First-principles data

PBEsol on HSE06 geometries gives a Si–H defect pair (Si_Zr–Hᵢ) in m-ZrO₂ (charge 0, spin 1/2, about C1 symmetry, nucleus: O with 1 H at 1.00 Å and 3 Zr at 2.17 to 2.26 Å, 2.92 Å from the atom with the most spin) (remark: this charge is never the stable one) a ¹⁷O hyperfine coupling (Axx + Ayy + Azz)/3 of -61.2 MHz, a ¹⁷O dipolar hyperfine coupling T (A∥ = a_iso + 2T) of -13.1 MHz, an electric quadrupole interaction constant eQV_zz/h of O-17 of -5.20 MHz and an integrated spin magnetization in the atom's Voronoi volume of 0.075 electrons.
CCSD(T)//ωB97X-D3(BJ) predicts that the gas-phase dissociative ionization e⁻ + InMe2(SiCl3) → InMe2 + SiCl3⁺ + 2 e⁻ (remark: not checked against measurements) has a thermochemical onset at 0 K of 10.68 eV.
PBEsol ΔSCF on r2SCAN+rVV10 geometries predicts that a C atom (bonded to H and 2 C; one of 3 alike) of intact adsorbed MgCp2 on clean (100) surface of TiN (at a coverage of 0.86/nm²) (remark: its lab check passed, but had no case like this; partly dissociated, with a bond stretched by over 18%) has an EB(C 1s) (EF = 0, calibrated to one experimental line) of 284.76 eV.
RPBE//r2SCAN+rVV10 gives the reaction Sn* + 4 F* + 2 SiI4(g) → Sn vacancy + SnF2I2(g) + 2 SiFI3(g) at a top Sn atom (originally bonded to 6 F) on SnF₄ (001) (1.65 nm² slab cell) (remark: r2SCAN+rVV10 missed its lab check on which materials etch) an overall reaction energy per atom removed of -0.85 eV.